First-principles data

Task: estimate the PBEsol result for Mn5Ni in P-62m, hexagonal.
Answer: bulk modulus 303 GPa

Task: estimate the PBEsol result for Sc2NbPt6Ni3 in C2/m, monoclinic.
Answer: bulk modulus 226 GPa

Task: estimate the PBEsol result for Eu2O2Se in P-3m1, trigonal (-1% [11-20] uniaxial strain).
Answer: calculated band gap 0.00 eV

Q: What does PBEsol give for Pt2CuAl6 in P-3m1, trigonal?
A: The resistivity at 300 K is 8.0 μΩ cm.

Task: estimate the HSE06 result for Ti4Cd3Hg in I4/mmm, tetragonal.
Answer: lowest optical phonon at the zone centre (negative if imaginary) 75.04 cm⁻¹

Task: estimate the PBEsol result for Ta2Ru in P-3m1, trigonal.
Answer: volume 16.0 Å³ per atom

Task: estimate the WC result for MgYAu2Zn2 in P-3m1, trigonal.
Answer: calculated band gap 0.00 eV

Task: estimate the optB86b-vdW result for Zr4N4At3Br in Fmm2, orthorhombic.
Answer: calculated band gap 0.83 eV

Q: What does r2SCAN give for YNiSb in P63/mmc?
A: The calculated band gap is 0.00 eV.

Q: What does r2SCAN give for SiWO5 in Amm2?
A: The density of states within about 0.2 eV of the Fermi level is 0.147 states/eV per atom.

Q: What does PBEsol give for Cs4ClBr3 in Pm-3m (on the lattice of Fr4ClBr3)?
A: The static dielectric constant is 7.9.

Q: What does HSE06 give for SnHg2TeSSe in P21, monoclinic (pressurized to 1 GPa)?
A: The calculated band gap is 0.62 eV.

Task: estimate the AM05 result for Al3C in R-3m, rhombohedral.
Answer: density of states within about 0.2 eV of the Fermi level 0.238 states/eV per atom, mean Fermi velocity 8.870 10⁵ m/s, Drude plasma energy (mean over directions) 6.736 eV, Drude plasma energy (in the basal plane) 7.300 eV, Drude plasma energy (along c) 5.435 eV and resistivity times mean free path, ρλ (mean over directions) 11.32 10⁻¹⁶ Ω m²

Q: What does LDA give for BeZnSTe in R3m, rhombohedral?
A: The volume is 20.2 Å³ per atom.

Q: What does HSE06 give for Rb2BaSrSb2 in P-4m2, tetragonal?
A: The mean electron effective mass is 0.22 electron masses.

Q: What does PBEsol give for MgSi4 in I4/m, tetragonal?
A: The resistivity at 300 K is 13.3 μΩ cm.